First-principles data

(10-11) Re2 Ti1 W1 surface in R-3m
functional: DFT (PBEsol)
surface energy: 3.69 J/m2